Q: What does ωB97X-D3(BJ) give for the gas-phase oxidative addition of CH4 to Ru(PF3)4 to form RuH(CH3)(PF3)4?
A: The Hirshfeld charge on the Ru in the first reactant is -0.05 e, the C-H distance (reacting bond in the second reactant) is 1.10 Å, the C-H Mayer bond order (reacting bond in the second reactant) is 1.00 and the Hirshfeld charge on the C in the second reactant is -0.17 e.

Task: estimate the ωB97X-D3(BJ) result for the gas-phase addition RuOF4 + SiH2Cl2 → Ru(SiH2ClO)ClF4.
Answer: Hirshfeld charge on the Ru in the first reactant 1.00 e, Si-Cl distance (reacting bond in the second reactant) 2.04 Å, Si-Cl Mayer bond order (reacting bond in the second reactant) 1.18 and Hirshfeld charge on the Si in the second reactant 0.35 e